Computed values

the reaction H2* → 2 H* on Ru(0001) precovered with 1.3 (Cp) per nm², 1.59 nm² cell; harmonic transition-state theory on RPBE//rev-vdW-DF2; log10 of the backward rate constant in s⁻¹ (300 °C, per site at unit coverages) 7.3; log10 of the reaction probability per collision from the gas (300 °C, if the layer doesn't block it) -0.2
elementary step MoOI$_{2}$* → MoOI* + I* on O-covered Mo(110) with 10.7 preadsorbed O atoms per nm², cell cross-section 1.12 nm^2; harmonic transition-state theory on rev-vdW-DF2 (remark: this method missed its lab check on clean surfaces' barriers; the layer rearranges into a higher form than its reference, and a lower one may exist; the layer has a lower arrangement that the search missed; the barrier may be too high, as the path starts above the reactants' lowest state; no saddle, and the path may rise further); log10 of the backward rate constant in s⁻¹ (300 °C, per site at unit coverages) -9.2
the reaction Ir(C2H5)Cl2* → IrCl2* + C2H5* on Ir(111); harmonic transition-state theory on rev-vdW-DF2 (remark: this method missed its lab check on barriers; a bond is so stretched that an adsorbate may be little more than its pieces; only an estimate, as no saddle converged); log10 of the backward rate constant in s⁻¹ (300 °C, per site at unit coverages) 6.7
MoBr_ad → Mo_ad + Br_ad on MoSi$_{2}$(112) (tetragonal, Si termination, preadsorbed O at 12.1 nm⁻²), cell cross-section 1.24 nm^2; harmonic transition-state theory on rev-vdW-DF2 (remark: this method missed its lab check on clean surfaces' barriers; the surface itself rearranges; the layer rearranges into a higher form than its reference, and a lower one may exist; an adsorbed atom has sunk below the surface; the layer has a lower arrangement that the search missed; may include a further rebuilding of the surface); log10 of the backward rate constant in s⁻¹ (300 °C, per site at unit coverages) 9.9
Cl transfer from adsorbed SiBrCl to the Si/Ti-terminated C54-TiSi$_{2}$(131) surface (unit cell with a < b < c) to give SiBr* and Cl*; harmonic transition-state theory on RPBE//rev-vdW-DF2 (remark: a lower minimum than the products' lies just after the saddle); log10 of the backward rate constant in s⁻¹ (300 °C, per site at unit coverages) 13.1
the reaction C2* → 2 C* on Si-terminated CoSi2(111); harmonic transition-state theory on RPBE//rev-vdW-DF2 (remark: the surface itself rearranges; the saddle has no imaginary mode on a rigid slab; the barrier may be too low, as DFT didn't follow the whole path); log10 of the backward rate constant in s⁻¹ (300 °C, per site at unit coverages) 9.1
BBB(ads) → B2(ads) + B(ads) on NiSi(111) with mixed Ni/Si termination; harmonic transition-state theory on optB88-vdW//rev-vdW-DF2 (remark: the same calculation in rev-vdW-DF2 missed its lab check on barriers; the saddle has no imaginary mode on a rigid slab; the barrier may be too low, as DFT didn't follow the whole path); log10 of the backward rate constant in s⁻¹ (300 °C, per site at unit coverages) 3.3
surface reaction IrCl3(ads) + SiCl3(ads) → IrCl2(ads) + SiCl4(ads) on Si-terminated IrSi(011) (lattice parameters b < a < c); harmonic transition-state theory on r²SCAN+rVV10//rev-vdW-DF2 (remark: the same calculation in rev-vdW-DF2 missed its lab check on barriers; the barrier may be far too high, as the path may not begin at the reactant's lowest pose; the path may not begin at the reactant's pose; further bonds break past the saddle); log10 of the backward rate constant in s⁻¹ (300 °C, per site at unit coverages) 4.1
reaction Mo((CH3)3CNH)(NH)* + H* → Mo(NH)* + (CH3)3CNH2* on Mo/N-terminated β-Mo2N(001); harmonic transition-state theory on RPBE//rev-vdW-DF2 (remark: the program warned about an electronic state; only an estimate, as no saddle converged); log10 of the backward rate constant in s⁻¹ (300 °C, per site at unit coverages) 1.7
reaction Co(tmeda)Cl2* + SiI3* → Co(tmeda)Cl* + SiClI3* on Co/Si-terminated CoSi(100), tmeda: tetramethylethylenediamine; harmonic transition-state theory on optB88-vdW//rev-vdW-DF2 (remark: the same calculation in rev-vdW-DF2 missed its lab check on barriers; an adsorbate has partly split; close to its periodic image, so may depend on the cell's size; the barrier may be too low, as DFT didn't follow the whole path; the barrier may be far too high, as the path may not begin at the reactant's lowest pose); log10 of the backward rate constant in s⁻¹ (300 °C, per site at unit coverages) 2.4
elementary step RhCl(PF3)2* + B* → Rh(PF3)2* + BCl* on Rh(211); harmonic transition-state theory on r²SCAN+rVV10//rev-vdW-DF2 (remark: the same calculation in rev-vdW-DF2 missed its lab check on barriers; the barrier may be far too high, as the path may not begin at the reactant's lowest pose; the path may not begin at the reactant's pose; the slab's lower magnetic state isn't used); log10 of the backward rate constant in s⁻¹ (300 °C, per site at unit coverages) -0.8
reaction Ti(cyclo[CCHCHCHCHCH])(C6H6)* → Ti(C6H6)* + cyclo[CCHCHCHCHCH]* on Al-terminated γ-TiAl(110); harmonic transition-state theory on r²SCAN+rVV10//rev-vdW-DF2 (remark: the same calculation in rev-vdW-DF2 missed its lab check on barriers; the energy of spin polarization is rev-vdW-DF2's; the program warned about an electronic state; the slab's lower magnetic state isn't used); log10 of the backward rate constant in s⁻¹ (300 °C, per site at unit coverages) 9.1
I abstraction from SiIN(C(CH$_{3}$)(NCH(CH$_{3}$)$_{2}$))(CH(CH$_{3}$)$_{2}$)* by the Ni-terminated δ-Ni$_{2}$Si(100) surface (axes b < a < c) to form SiN(C(CH$_{3}$)(NCH(CH$_{3}$)$_{2}$))(CH(CH$_{3}$)$_{2}$)* + I*; harmonic transition-state theory on rev-vdW-DF2 (remark: this method missed its lab check on barriers; the surface itself rearranges; the barrier may be too low, as DFT didn't follow the whole path); log10 of the backward rate constant in s⁻¹ (300 °C, per site at unit coverages) 5.6
the reaction CoH(PF3)2* → Co(PF3)2* + H* on Co(0001); harmonic transition-state theory on RPBE//rev-vdW-DF2 (remark: a bond is so stretched that an adsorbate may be little more than its pieces; a ligand is bound by another atom than usual); log10 of the backward rate constant in s⁻¹ (300 °C, per site at unit coverages) 9.5
H$_{2}$O* + O* → 2 OH* on the Cu(111) surface; harmonic transition-state theory on optB88-vdW//rev-vdW-DF2 (remark: the same calculation in rev-vdW-DF2 missed its lab check on barriers); log10 of the backward rate constant in s⁻¹ (300 °C, per site at unit coverages) 9.3
elementary step Si$_{2}$Cl$_{6}$* + * → SiCl$_{2}$SiCl$_{3}$* + Cl* on NbSi$_{2}$(10$\bar{1}$2) with Si termination; harmonic transition-state theory on RPBE//rev-vdW-DF2; log10 of the backward rate constant in s⁻¹ (300 °C, per site at unit coverages) -0.8; log10 of the reaction probability per collision from the gas (300 °C) -15.3
elementary step CH$_{3}$NH$_{2}$* + * → CH$_{3}$NH* + H* on RuAl(100) with Al termination; harmonic transition-state theory on optB88-vdW//rev-vdW-DF2 (remark: the same calculation in rev-vdW-DF2 missed its lab check on barriers); log10 of the backward rate constant in s⁻¹ (300 °C, per site at unit coverages) 1.4; log10 of the reaction probability per collision from the gas (300 °C) -1.6
elementary step Al(C$_{2}$H$_{5}$)$_{2}$* + Ta(CH$_{3}$)$_{3}$Cl$_{2}$* → Al(C$_{2}$H$_{5}$)$_{2}$Cl* + Ta(CH$_{3}$)$_{3}$Cl* on Al-terminated Al$_{3}$Ta(110); harmonic transition-state theory on RPBE//rev-vdW-DF2; log10 of the backward rate constant in s⁻¹ (300 °C, per site at unit coverages) 0.2